Simulation summary

Ge_i diffusion in WC [No. 187] was studied in r²SCAN, where its Bader charge of Ge (at the transition state) equals 0.14 e, its magnetic moment of Ge (at the transition state) equals 0 μB, its relaxation volume (at the transition state) equals 16.5 Å³, its shortest Ge-C distance (at the transition state) equals 2.09 Å and its shortest Ge-W distance (at the transition state) equals 2.27 Å. An O atom (bonded to 1 Si at 1.60 Å and 1 Ga at 1.83 Å with an angle of 124°; 3.6 Å from the defect's centre; 0.7 Å into the amorphous SiO2 from the interface) at an N vacancy with added 2 H (charge +1; 0.3 Å into the amorphous SiO2 from the interface) in a stack of SiO2 on (1-100) GaN was studied in PBEsol ΔSCF on HSE06 geometries (remark: atoms' shifts narrowly missed their lab check; one small model of the interface; atoms move off their sites; a lower structure may be missing), where its core-level O 1s binding-energy shift (relative to the same atom without the defect) equals 0.40 eV, its initial-state part of the O 1s shift (relative to the same atom without the defect) equals 0.48 eV and its final-state (screening) part of the O 1s shift (relative to the same atom without the defect) equals -0.08 eV. N on O's site next to Y on Hf's site in HfO2 [Pca21] (in its lowest form at each charge) was studied in HSE06 (remark: not checked against measurements), where its relaxation volume (charge 0) equals 10.4 Å³, its slope of the formation energy with tensile biaxial strain in the (001) plane (charge 0) equals -157 meV/% and its slope of the formation energy with tensile strain under uniaxial stress along [100] (charge 0) equals 29 meV/%. Within r²SCAN+rVV10, Gd-doped polar orthorhombic HfO2 (Pca2₁) with Gd on 6.25% of cation sites and charge-compensating vacancies on 1.56% of O sites ((111) film, biaxial strain ε = -2%, one Hf30Gd2O63 quasirandom cell, lowest-lying unconstrained +P to −P path found, 32 f.u.) (remark: not checked against measurements) is found to have a switching barrier of 38.6 meV per formula unit. Within r²SCAN, an O atom (bonded to 3 Ga; 3.04 Å from the defect) at an O vacancy (charge +2; the missing O was bonded to 3 Ga; nearest metals Ga at 2.5 Å, Ga at 3.3 Å, Zn at 3.3 Å, Zn at 3.4 Å and Ga at 3.5 Å) in amorphous gallium zinc oxide with an atomic Ga:Zn ratio of 2:1 (remark: not checked against measurements; a learned potential made the glass; includes a lasting rearrangement of the glass; without the cell's charged background, about 0.2 eV higher per unit of positive charge; with the core hole its sign may differ) is found to have an initial-state O 1s binding-energy shift (relative to its element's mean in the defect-free film) of 0.36 eV and an initial-state O 1s binding-energy shift (relative to the same atom without the defect) of 0.35 eV. Within r²SCAN on r²SCAN+rVV10 geometries, one He atom in amorphous phase of In2O3 (at one cell's bottleneck, in a ring of 4 In and 4 O atoms, centred 1.41 Å from the nearest atom of the undisturbed glass, closest contact He to In 2.17 Å) (remark: not checked against measurements; a learned potential made the glass; bonds of the glass change) is found to have a barrier to permeation (highest point of the easiest path through the glass, relative to the free gas) of 1.45 eV and a barrier to diffusion (highest point of the easiest path through the glass, relative to the lowest site) of 1.20 eV. An O atom (bonded to 1 In and 2 Ga; 2.70 Å from the defect) at an O vacancy with one H 2.0 Å away (charge -1; as H on metal; the missing O was bonded to 1 In and 2 Ga; the metals nearest to the vacant site are In at 1.5 Å, Ga at 2.0 Å, Ga at 2.6 Å, Zn at 3.3 Å and Ga at 3.4 Å) in non-crystalline In–Ga–Zn oxide with [In]:[Ga]:[Zn] = 2:3:1 was studied in r²SCAN (remark: such values missed their lab check; a learned potential made the glass; it may ionize in a larger cell; metals trap two of the electrons, and in HSE06 such forms are almost never as stable as charge +1; the sign means little, as η is near 1), where its quadrupole coupling C_Q of ¹⁷O equals 3.13 MHz and its field-gradient asymmetry η equals 0.94. Within r²SCAN, an O atom (bonded to 1 Ga and 2 Zn; to 1 Ga and 3 Zn without the defect; 2.17 Å from the defect) at an O vacancy (charge +2; the missing O was bonded to 1 Ga and 3 Zn; nearest metals Ga at 2.1 Å, Zn at 2.4 Å, Zn at 2.4 Å, Zn at 2.6 Å and Zn at 3.3 Å) in amorphous gallium zinc oxide with an atomic Ga:Zn ratio of 1:2 (remark: not checked against measurements; a learned potential made the glass; includes a lasting rearrangement of the glass; without the cell's charged background, about 0.2 eV higher per unit of positive charge; with the core hole its sign may differ) is found to have an initial-state O 1s binding-energy shift (relative to its element's mean in the defect-free film) of 0.18 eV and an initial-state O 1s binding-energy shift (relative to the same atom without the defect) of 0.00 eV. Within rev-vdW-DF2, an ordered monolayer of the phosphonic acid C10H6F17O3P (R-PO(OH)2 → RPO3H* + ½ H2, R = 1H,1H,2H,2H-perfluorodecyl) on pristine RuAl(110) (3.19 × 10¹⁴ molecules/cm², 2 per cell) (remark: this kind of calculation missed its lab check; r2SCAN+rVV10's magnetism here may be an artefact) is found to have a monolayer thickness (from the uncoated surface's top atom to the molecules', not counting H) of 14.5 Å. The band of the skeletal bend at CH bonded to two C (mixed with the C-C stretch of CH bonded to two C; skeletal bend at C bonded to two C and Si; the higher in wavenumber of 2 such; one mode per cell) at the reacting site after the step O-H* + SiPh(OMe)3 → O-SiPh(OMe)2* + MeOH on α-cristobalite SiO2(101) with a single-silanol density of 4.9 nm⁻² (lateral cell size 1.6 nm²) was studied in PBEsol (remark: not checked against measurements; another conformer than in r2SCAN+rVV10; the product may have lower forms), where its infrared intensity (per cell, field normal to the surface) equals 0.1 km/mol. CCHCHCO* → CHCHC* + CO* on Pt(111) was studied in rev-vdW-DF2, where its C-C distance in the transition state (breaking bond) equals 2.10 Å, its magnitude of the transition state's imaginary frequency (rigid slab) equals 562 cm-1, its net Bader charge on the adsorbate in the transition state equals -0.26 e and its zero-point correction to the forward barrier equals -0.10 eV. Interstitial Li in Bi3SbTe6 [R-3m] (an ordered alloy) was studied in r²SCAN+rVV10, where its Bader charge of the Li atom (defect charge +1) equals 0.88 e.